Calculated properties

Formula; Space group; Functional; Remark; Result
CaMgSi2Al; I-4m2, tetragonal; DFT (r2SCAN); -; E_form -0.29 eV atom⁻¹
HgMn3Se2Te2; P3m1, trigonal; hybrid DFT (HSE06); not the ground state; cell volume per atom 30.1 Å³/atom